Computed values

- W (Im-3m), dissolved La: DFT-r2SCAN (remark: this method missed its lab check on differences between solutes; may not be converged with the cell's size; this route is in doubt) equilibrium activation energy of diffusion by vacancies, from its most stable site 4.86 eV